First-principles data

When Ta3AlC2 in P63/mmc is calculated with r²SCAN+rVV10 (remark: doubtful: it includes the strain energy of another functional's geometry), the formation energy is -0.67 eV per atom.
When CuNiCo2 in Cm, No. 8 is calculated with PET-OMat-S (machine-learned potential), the formation energy is 0.10 eV per atom.
We ran SevenNet-0 (machine-learned potential) on GaNi2Sb in Pmn2_1, No. 31 (remark: doubtful: it relaxed to a cell whose proportions differ from the given one's by over 8%) and found that its formation energy is -0.26 eV per atom.
When FeSc5Sb3 in P6_3/mcm, No. 193 is calculated with LDA (remark: doubtful: it includes the strain energy of another functional's geometry), the formation energy is -0.74 eV per atom.
When AlAuZnO4 in R3m, No. 160 is calculated with GGA-PBEsol, the formation energy is -1.40 eV per atom.
We ran GGA-PBEsol on NbTiN2 in P-6m2, No. 187 and found that its formation energy is -1.51 eV per atom.
We ran SCAN on Pb2Cs2Br3I3 in Pmmm, No. 47 (remark: doubtful: it includes the strain energy of another functional's geometry) and found that its formation energy is -1.39 eV per atom.
When SrTi2SnO6 in P4/mmm is calculated with MACE-MPA-0+D3(BJ) (machine-learned potential), the formation energy is -2.91 eV per atom.
We ran GGA-PBEsol on YPt2SnP in P4/nmm and found that its formation energy is -0.89 eV per atom.
We ran GGA-PBEsol on Ce2Ru3Pt3B4 in P6/mmm and found that its formation energy is -0.54 eV per atom.
We ran WC on Zn3CaO4 in Amm2, No. 38 (remark: doubtful: it includes the strain energy of another functional's geometry) and found that its formation energy is -1.74 eV per atom.
We ran PET-OMAD-S (machine-learned potential) on Ti3VSi3Ge in Pm, No. 6 and found that its formation energy is -0.52 eV per atom.